First-principles data

compound, symmetry, case, method, work function Φ [eV]
Ni12P5, I4/m, "(132) surface, no spin", DFT (r2SCAN), 4.87
(100) AlFe₃Ta₂Sb surface, Pnma, no spin, DFT (r2SCAN), 4.19
(201) CuAu-type IrNb surface, -, -, DFT (r2SCAN), 4.34
HfSb2, I4/mcm, (111) surface, r2SCAN+rVV10, 4.56
Th2Ni11Zn6, R-3m, "(10-11) surface, no spin", DFT (r2SCAN), 3.94
(203̄) Ti₂BN surface, P2₁/m, -, DFT (r2SCAN), 3.67
(116) ZrSiSb surface, I4/mmm, -, DFT (r2SCAN), 4.64
(31̄2̄4) ZnTa₁₃C₁₄ surface, R3̄, -, DFT (r2SCAN), 3.60
BaAuSi, P213, (520) surface, DFT (r2SCAN), 3.08
FeIrAl2, Fm-3m, (311) surface, DFT (r2SCAN), 4.31
(331) RhBa₂H₆ surface, Fm3̄m, -, DFT (r2SCAN), 2.02
(111) Pt₄Mg₂Si surface, P4/mmm, -, DFT (r2SCAN), 4.59
(211) Al₇ZnCo₈ surface, Pm3̄m, -, DFT (r2SCAN), 4.54
(010) Pb₂InCu surface, Ccce, -, DFT (r2SCAN), 3.94
(011) AlMoGe surface, F222, -, DFT (r2SCAN), 4.44
(101̄1) Ga₂CaSb₂ surface, R3̄m, -, DFT (r2SCAN), 3.79